First-principles data

According to binary-encounter-Bethe (BEB) theory on G0W0 levels//ωB97X-D3(BJ), gaseous SnMe3(OiPr) (name: isopropoxotrimethyltin) (remark: not checked against measurements) has a total electron-impact ionization cross section at 10 eV of 0.0850 Å², a total electron-impact ionization cross section at 12 eV of 0.881 Å², a total electron-impact ionization cross section at 15 eV of 3.20 Å², a total electron-impact ionization cross section at 20 eV of 8.98 Å², a total electron-impact ionization cross section at 30 eV of 17.1 Å² and a total electron-impact ionization cross section at 50 eV of 23.4 Å².
According to DFT (r2SCAN), an O atom (bonded to 3 In; 3.84 Å from the defect) at interstitial H (charge -1; as H on metal; nearest metals Zn at 1.7 Å, Zn at 2.0 Å, In at 2.0 Å, In at 2.8 Å and Zn at 3.3 Å) in amorphous ternary oxide containing indium and zinc in a mole ratio of 1 to 2 (remark: not checked against measurements; a learned potential made the glass; it may ionize in a larger cell; usually not the lowest form at this charge; without the cell's charged background, about 0.2 eV higher per unit of positive charge; with the core hole its sign may differ) has an initial-state O 1s binding-energy shift (relative to its element's mean in the defect-free film) of -0.67 eV and an initial-state O 1s binding-energy shift (relative to the same atom without the defect) of -0.13 eV.
According to PW6B95-D3(BJ)//ωB97X-D3(BJ), the reactant complex of the gas-phase protolysis Rh(EtCp)(cod) + HCl → Rh(cod)Cl + EtCpH (singlet; EtCpH: 1-ethylcyclopentadiene, cod: 1,5-cyclooctadiene) (remark: not checked against measurements) has an enthalpy at 298 K relative to the separated reactants of -29.0 kJ/mol.
At the rev-vdW-DF2 level, CCHCHC(O)CCHCHC* dissociation into CCHCHCO* and CCHCHC* on Pt(111) (remark: not checked against measurements) shows a reaction energy (each species adsorbed separately) of -0.47 eV.
At the hybrid DFT (HSE06) level, interstitial O near the Al₂O₃/As-terminated In₀.₅Ga₀.₅As(001) interface (0.2 Å into the In0.5Ga0.5As from interface 1, the upper As-terminated (001) face of In0.5Ga0.5As against Al2O3, bonded to 1 Al + 1 As at charge +2, bonded to 1 Al + 1 As at charge 0) (remark: one site in one model; one charge is only metastable; includes a wider rearrangement of the stack; this method missed its lab check; includes rebonding) shows a vertical level above valence band of In0.5Ga0.5As (charge +2 to +1) of 0.85 eV, a relaxation energy after the vertical transition (charge +2 to +1) of 0.93 eV and a mass-weighted displacement ΔQ between the charge states (+2/+1) of 12.7 amu^½ Å.
According to HSE06 on r²SCAN geometries, an O atom (bonded to 3 In; 3.96 Å from the defect) at an O vacancy (charge +2; the missing O was bonded to 4 In; nearest metals In at 2.2 Å, In at 2.2 Å, In at 2.4 Å, In at 2.4 Å and In at 3.0 Å) in amorphous ternary oxide containing indium and zinc in a mole ratio of 5 to 1 (remark: such values missed their lab check; a learned potential made the glass) has a quadrupole coupling C_Q of ¹⁷O of 6.34 MHz.
At the r²SCAN+rVV10 + transition-state theory with a kT/h prefactor level, an O vacancy near the interface of monoclinic HfO2(001) on amorphous SiO2 (0.5 Å into the monoclinic HfO2 from interface 2, total charge 0, reaction: the O vacancy + H2 → 2 H on its cations) (remark: one path at one site in one model; not checked against measurements) shows a log10 of the zero-point-corrected reverse rate per second (at 125 °C) of -19.8 and a log10 of the zero-point-corrected reverse rate per second (at 400 °C) of -6.2.
At the DFT (r2SCAN) level, the O interstitial near the SiO₂/4H-SiC(11-20) interface (1.1 Å into the 4H-SiC from interface 2, bonded to 2 Si at charge 0, bonded to 2 Si at charge -2, Fermi level at the VBM of 4H-SiC, against O2 molecules) (remark: one site in one model; its rebonding leaves an atom further out short of a bond; its depth differs with its charge; not checked against measurements) shows a formation energy (charge -1) of 1.55 eV.
According to DFT (r2SCAN), an O atom (bonded to 3 Ga and 1 Zn; 3.51 Å from the defect) at interstitial H (charge -1; as a hydroxyl; nearest metals Ga at 2.5 Å, Ga at 2.5 Å, Ga at 2.8 Å, In at 2.8 Å and In at 3.0 Å) in amorphous In-Ga-Zn oxide (In:Ga:Zn = 1:2:1) (remark: such values missed their lab check; a learned potential made the glass; it may ionize in a larger cell; metals trap two of the electrons, and in HSE06 such forms are almost never as stable as charge +1; includes a lasting rearrangement of the glass) has a quadrupole coupling C_Q of ¹⁷O of -2.23 MHz and a field-gradient asymmetry η of 0.56.
According to PBEsol ΔSCF on HSE06 geometries, an Al atom (bonded to 4 O at 1.80 to 2.18 Å and 1 S at 2.33 Å; bonded to the added S; 1.5 Å into the amorphous Al2O3 from the interface) at an O vacancy with added S (charge 0; 0.4 Å into the amorphous Al2O3 from the interface) in a stack of a-Al₂O₃ on a-In₃GaZn₂O₈ (remark: atoms' shifts narrowly missed their lab check; one small model of the interface; includes a wider rearrangement of the stack; the frozen core made Al's shifts 12% off in test molecules) has a core-level Al 2p binding-energy shift (relative to the mean line inside the amorphous Al2O3 without the defect) of 0.33 eV, an initial-state part of the Al 2p shift (relative to the mean line inside the amorphous Al2O3 without the defect) of 0.62 eV and a final-state (screening) part of the Al 2p shift (relative to the mean line inside the amorphous Al2O3 without the defect) of -0.29 eV.
According to B3LYP-D4/C-PCM, the intermediate in the aqueous cleavage of the Si-H bond of Si(OSiH3)2(SiH3)-H (a cluster model of silicon's native oxide) by HF2⁻ with NH4⁺ (3 further explicit waters, etchant at 1 mol/L, its parts already together, associative path; at this point: adduct) has a Si-H distance (bond to the leaving group) of 1.481 Å, a Si-F distance (new bond) of 1.849 Å and an angle between the new bond and the bond to the leaving group of 87 degrees.
At the DFT (r2SCAN) level, extra O atom at an interstitial site near the amorphous HfO₂/amorphous In₂O₃ interface (host a-In₂O₃, depth from interface 1: 6.9 Å, bonded neighbors: 2 O at q = +2, 4 In at q = -2) (remark: one site in one model; one charge is only metastable; the glass itself may hold the carrier; its depth differs with its charge; the same calculation in HSE06 missed its lab check) shows a transition level above valence band of amorphous In2O3 (0/-1) of 1.45 eV.
According to DFT (r2SCAN), Mg on Ga's site next to a vacancy of As in zinc-blende GaAs (F-43m) (charge +2) (remark: such values missed their lab check; one k-point can split like atoms by about 0.3 eV) has an initial-state As 3d binding-energy shift from the perfect crystal (mean over 3 atoms 3.1 Å from the defect's centre) of -0.06 eV, an initial-state As 3d binding-energy shift from the perfect crystal (mean over 4 atoms 4.3 Å from the defect's centre) of 0.59 eV and an initial-state As 3d binding-energy shift from the perfect crystal (mean over 3 atoms 5.2 Å from the defect's centre) of 0.63 eV.
According to r²SCAN+rVV10//rev-vdW-DF2, SiHI₃(ads) → SiHI₂(ads) + I(ads) on Ni-terminated δ-Ni₂Si(100) (axes b < a < c), Si-precovered at 15.3 nm⁻² (surface cell area 1.05 nm²) (remark: the same calculation in rev-vdW-DF2 missed its lab check on clean surfaces' barriers) has an activation barrier from the adsorbed reactant of 0.45 eV, a reverse activation barrier from the separately adsorbed products of 1.49 eV and an energy of the transition state relative to the gas-phase reactant of -0.29 eV.
According to r²SCAN-D4/SMD//B3LYP-D4 with no outer waters, the aqueous conversion of [Ni(C3H4N2)3(H2O)3]²⁺ (octahedral, triplet, ligand bound by 3 ring N, protonated at ring N ×3) to [Ni(C3H4N2)3(H2O)]²⁺ (square planar, singlet, ligand bound by 3 ring N, protonated at ring N ×3) (balanced by liquid water; ligand, in any protonation state: imidazole) (remark: not checked against measurements) has a standard Gibbs energy change at 25 °C of 57.0 kJ/mol.
According to one-shot HSE06 on r²SCAN+rVV10 orbitals and geometries, a polar o-phase (Pca21) ZrO₂ (100) film with 6 layers of metal ions and vacuum on both sides (Ps ∥ c, clean 1×2 surface supercell, 1 Nb_Zr and 1 N_O per 51 Å² cell, placed in cation layer 2) (remark: not checked against measurements) has a solution energy (taking up monoclinic NbON and giving off monoclinic ZrO2) of 0.374 eV per Nb.
At the r²SCAN+rVV10 level, vacancy-compensated Gd-doped Pca2₁ Hf₀.₇₅Zr₀.₂₅O₂, Gd on 6.25% of cation sites and vacancies on 1.56% of O sites (fully relaxed, one Hf₂₃Zr₇Gd₂O₆₃ SQS, uniform switching through the tetragonal P4_2/nmc structure) (remark: the tetragonal structure is distorted) shows a mean travel of the anions relative to the cations of 0.537 Å and an effective charge of an anion over its travel of -1.95 e.
At the r²SCAN+rVV10 level, TaCl5 adsorbed on hydroxylated wurtzite ZnO(0001), with 5.6 bridging OH per nm² (coverage 0.92 per nm², intact) (remark: the slab has an unscreened polarization field; at best metastable, as a reacted form is lower in r2SCAN+rVV10; a bond of the surface opens) shows a net Bader charge on the adsorbate of -0.38 e and a vacuum level shift on adsorption of 2.32 eV.
According to DFT (r2SCAN), a pair made of a Si substitutional on Hf and a C substitutional on O in monoclinic HfO₂ (O site type: 4 × Hf at mean 2.20 Å, spin polarization 1 μB at q = -1 and 0 μB at q = -2) (remark: one charge is never the lowest (negative U); the host also self-traps holes; such barriers missed their lab check, and real ones can be far lower) has a classical capture barrier from the configuration-coordinate curves (hole capture at charge -2) of 0.77 eV and a Marcus capture barrier (hole capture at charge -2) of 0.66 eV.
According to DFT (r2SCAN), the C-doped Σ5 (310)[001] symmetric tilt grain boundary in bcc W (interstitial solute, N/A = 6.3 nm⁻²) (remark: the solute changed the boundary's structure) has a shortest C-W distance of 2.27 Å, a Bader charge of the C solute of -1.56 e and an expansion normal to the boundary, relative to the clean one of 0.10 Å.
According to hybrid DFT (HSE06), a pair made of F in an interstitial position and a Li substitutional on Zn in monoclinic GaInO₄Zn (P2/m) (ordered cation arrangement, net magnetization 1 μB (q = -1), 0 μB (q = -2)) (remark: the pair isn't bound at some charges; from an extrapolated curve; such barriers missed their lab check, and real ones can be far lower) has a classical capture barrier from the configuration-coordinate curves (hole capture at charge -2) of 0.12 eV.
At the DFT (r2SCAN) level, Na migration by the vacancy mechanism in ScAl (Pm-3m) (on Al's site, paired with a vacancy of Al) shows a Bader charge of Na (in the lowest state) of 0.68 e, a magnetic moment of Na (in the lowest state) of 0 μB, a relaxation volume (in the lowest state) of 8.0 Å³, a shortest Na-Sc distance (in the lowest state) of 2.94 Å and a shortest Na-Al distance (in the lowest state) of 3.30 Å.
At the DFT (r2SCAN) level, an O atom (neighbours Ga at 1.80 Å (which has 3 O), Ga at 1.91 Å (5 O), Ga at 1.95 Å (5 O); 3.27 Å from the defect) at an O vacancy holding one H (charge 0; as H on metal; the missing O was bonded to 2 Ga and 1 Zn; nearest metals Ga at 1.6 Å, Ga at 1.9 Å, Zn at 2.3 Å, Ga at 3.0 Å and Ga at 3.3 Å) in amorphous ternary oxide containing gallium and zinc in a mole ratio of 5 to 1 (remark: not checked against measurements; a learned potential made the glass; this form is never the stable one in HSE06) shows an isotropic ¹⁷O hyperfine coupling of -43.3 MHz, a principal ¹⁷O hyperfine value (smallest in size) of -32.7 MHz, a principal ¹⁷O hyperfine value (middle in size) of -33.2 MHz and a principal ¹⁷O hyperfine value (largest in size) of -64.2 MHz.
At the ωB97M-V/C-PCM//B3LYP-D4 level, the aqueous cleavage of the Al-O bond of Al(OH)2(H2O)-OSi(OH)3 (a cluster model of a silicate of Al) by oxalic acid (microsolvated by 3 extra waters, 1 mol/L etchant, metal binds the entering ligand first) (remark: this method missed its lab check; includes the metal's uptake of water; the metal may hold too few waters; forms with a further bridge, which can be much lower, were left out) shows a Gibbs energy of the product complex relative to the separated reactants (25 °C) of -62.5 kJ/mol.